Computed values

| crystal | symmetry | functional | remark | result |
|---|---|---|---|---|
| ordered W0.5Mo0.5 | Cmme | LDA+SOC | - | DOS near EF (about ±0.2 eV) 0.568 states/eV per atom; avg. Fermi velocity vF 6.786 10⁵ m/s |
| Ta2MoCo9 | R3m | MACE-MPA-0 (machine-learned potential) | without LO-TO splitting | highest-frequency Γ mode without LO–TO splitting 271 cm-1 |